{"compound": "transition state of the gas-phase protolysis Rh(cod)Cp + HI → Rh(cod)I + CpH", "system": "singlet path; cod: 1,5-cyclooctadiene", "method": "ωB97X-D3(BJ)", "imag. freq. (abs. value) [cm^-1]": 963, "Hirshfeld partial charge summed over the first reactant's atoms [e]": 0.42}
{"compound": "H-passivated Si(100)-2×1 with each dimer atom bonded to one H", "system": "(cyclopentadienyl)tris(dimethylamido)hafnium adsorbed, 1.18 nm² periodic slab model", "method": "transition-state theory on rev-vdW-DF2//r2SCAN+rVV10", "remark": "not checked against measurements", "log10 of the first-order rate constant for molecular desorption in s⁻¹ at 150 °C": 12.6}
{"compound": "second transition state in the aqueous cleavage of the Zn-O bond of Zn(OH)(H2O)2-OZn(OH)(H2O)2 (a cluster model of an oxide of In, Ga, Zn or Sn, such as IGZO or ITO) by NH2OH (by its O)", "system": "3 further explicit waters, etchant at 1 mol/L, a path on which the metal first binds the new group; at this point: Zn-O breaks", "method": "ωB97M-V/SMD//B3LYP-D4", "Wiberg bond index (WBI) for the Zn-O bond to the departing group": 0.04, "IAO charge on the central Zn atom [e]": 1.54, "IAO atomic charge on the departing O atom [e]": -1.10}
{"compound": "Ir(111) with 1.0 O per nm² on its terrace", "system": "etch step *Ir + *O → IrO(g) (the Ir is an adatom, and takes O from the terrace), 1.02 nm² cell", "method": "rev-vdW-DF2//r2SCAN+rVV10", "remark": "not checked against measurements; the open-shell product is less sure", "desorption energy of the product molecule [eV]": 4.85, "product desorption energy, starting from its lowest-energy adsorption mode found [eV]": 5.99}